Calculated properties

LAK on r2SCAN geometries run on amorphous InGaZnO_x (In/Ga/Zn molar ratio 2/1/1), O atom (bonded to 1 In, 1 Ga and 1 Zn at 1.82 to 2.09 Å), quenched sample no. 1, free of defects (remark: such values missed their lab check; a learned potential made the glass) finished: quadrupole coupling C_Q of ¹⁷O = 5.16 MHz
optB88-vdW//rev-vdW-DF2 run on reaction Ta((CH3)3CNH)(NH3)* → Ta((CH3)3CNH)(NH2)* + H* on N-terminated ε-TaN(10-11) (remark: the same calculation in rev-vdW-DF2 missed its lab check; the barrier may be too low, as DFT didn't follow the whole path) finished: activation barrier from the adsorbed reactant = 0.54 eV
RPBE//rev-vdW-DF2 run on Co(C2H5)Cl adsorbed on Al/Co-terminated CoAl(110) (remark: the same calculation in rev-vdW-DF2 missed its lab check; the program warned about an electronic state) finished: formation energy (against Co(s), CH4(g), HCl(g) and H2(g)) = 1.45 eV
DFT-r2SCAN run on diamond cubic Si (Fd-3m), Ni migration by the interstitial mechanism, path: the lowest for long-range travel, charge 0 (remark: a rival form or path lies close; this method missed its lab check) finished: lowest principal value of the saddle's elastic dipole less the ground state's orientation average (positive if it expands the crystal) = -3.1 eV, middle principal value of the saddle's elastic dipole less the ground state's orientation average (positive if it expands the crystal) = -2.3 eV, highest principal value of the saddle's elastic dipole less the ground state's orientation average (positive if it expands the crystal) = -2.1 eV
ωB97M-V//ωB97X-D3(BJ) run on gas-phase dissociation Ta(NtBu)(OH)⁻ → Ta(OH)⁻ + NtBu (remark: not checked against measurements) finished: dissociation energy at 0 K = 6.48 eV
DFT-r2SCAN run on CuAu-ordered GaAlAs2, oxygen incorporated on the arsenic sublattice, chemically ordered alloy finished: Bader charge of the O atom (defect charge +1) = -1.70 e, Bader charge of the O atom (defect charge -1) = -1.72 e
optB88-vdW//rev-vdW-DF2 run on SiH3SiH2 adsorbed on Br-precovered Mo(110) with 5.3 Br atoms per nm², 1.12 nm² surface supercell (remark: the same calculation in rev-vdW-DF2 missed its lab check on clean surfaces; the layer rearranges into a higher form than its reference, and a lower one may exist; an adsorbed state may be short-lived) finished: formation energy (against SiH4(g) and H2(g)) = -1.50 eV, change in adsorption energy from the clean surface (positive if weaker) = 0.59 eV
r2SCAN + SOC run on Ca5Ir (Pnma), at the r2SCAN equilibrium geometry, lattice constants ordered c < a < b finished: ballistic conductance per area (across the (001) plane) = 0.240 ×10¹⁵ S/m², ballistic conductance per area (across the (100) plane) = 0.239 ×10¹⁵ S/m², ballistic conductance per area (across the (010) plane) = 0.226 ×10¹⁵ S/m², ballistic conductance per area (across the (110) plane) = 0.236 ×10¹⁵ S/m², ballistic conductance per area (across the (101) plane) = 0.232 ×10¹⁵ S/m², ballistic conductance per area (across the (011) plane) = 0.242 ×10¹⁵ S/m²
HSEsol run on InGaZnO4 (P2/m), gallium–vacancy defect pair (Ga_Zn–V_In), cation-ordered cell, minimum-energy defect configuration for every charge state (remark: not checked against measurements) finished: relaxation volume (charge -1, Fermi level at the valence band top) = -0.5 Å³, relaxation volume (charge -1, Fermi level at the conduction band bottom) = -4.1 Å³
r2SCAN+rVV10 run on clean α-Al2O3(0001) surface, etch step F2(g) → F (on 1 Al) + F (on 1 O) (F2 breaking its F-F bond), 1.37 nm² supercell (remark: not checked against measurements; no saddle was found) finished: activation barrier (from the start of the path) = 0.00 eV
rev-vdW-DF2//r2SCAN+rVV10 run on SiMe3(NHSiMe3) adsorbed on fluorinated monoclinic HfO2(-111), with 18.3 F per nm², molecular adsorption, coverage 0.76 nm⁻² (remark: not checked against measurements; the surface is metastable, as it has a lower form; a bond of the surface opens) finished: adsorption energy (negative if bound) = -0.56 eV
LAK run on BaSi2 (P6/mmm), cell and coordinates from the r²SCAN meta-GGA (remark: the lattice has imaginary phonons at 295 K in one or more functionals) finished: mean Fermi velocity = 7.16 ×10⁵ m/s
PBEsol ΔSCF on r2SCAN+rVV10 geometries run on 1 ML H(fcc)/Ru(0001), O atom (in C3H2CoNO4; bonded to N, and to 2 Ru of the surface) of reacted Co(CO)3(NO) (turned into C3HCoNO4 (with H from the slab, on H and Ru)), surface concentration Γ = 0.99 nm⁻² (remark: not checked against measurements; other products may be lower) finished: core-level O 1s binding-energy shift (relative to O bonded to N in gaseous Co(CO)3(NO), after adding the adsorbate-free surface's work function) = -3.97 eV
rev-vdW-DF2 run on CHNH2* dissociation to CHNH* and H* on Mo/Si-terminated t-MoSi2(110) (remark: not checked against measurements) finished: reaction energy (each species adsorbed separately) = -0.65 eV
DFT (LDA) run on tetragonal (P42/nmc) HfO2 co-doped with Y on 6.25% and Gd on 6.25% of the cation sites, with compensating vacancies on 3.12% of the O sites, zero stress, one Hf28Y2Gd2O62 special quasirandom structure (SQS) (remark: not checked against measurements; the tetragonal cell is distorted, and is tetragonal only on average) finished: shortest edge of the pseudocubic cell = 5.058 Å, middle edge of the pseudocubic cell = 5.062 Å, longest edge of the pseudocubic cell = 5.078 Å
transition-state theory on optB88-vdW//r2SCAN+rVV10 run on amorphous Si3N4 with 4.3 NH2 and 4.3 NH per nm², reaction N-H* + WCl5 → N-WCl4* + HCl at a full inhibitor layer of acetic acid (bound by AcOH + NH2* → C2H3O2* + NH3; 4.3 per nm²), less one molecule per cell,, 1.16 nm² cell, gas at 10 Pa (remark: not checked against measurements; an unconfirmed saddle; its edge-sharing tetrahedra may be unusually reactive; one patch of a glass that a learned potential made; the slab has a lower form; with estimated vibrations) finished: Arrhenius activation energy of the reaction from the adsorbed state (400 °C) = 1.46 eV, log10 of the rate constant of the reaction from the adsorbed state in s⁻¹ (400 °C) = 2.3, log10 of the reaction probability per collision (400 °C) = -5.9